Calculated properties

GW (G0W0 from PBE) predicts that GaInO3 (Cm, monoclinic) has a calculated E_gap of 2.93 eV. When GaInO3 (β-Ga2O3 type, C2/m) is measured, the band gap is 3.3 eV (approximate).

DFT (PBE) gives LiMg6InO8 (P4/mmm) (remark: doubtful) a harmonic average of the effective mass of holes over crystal directions of 1.458 m_e.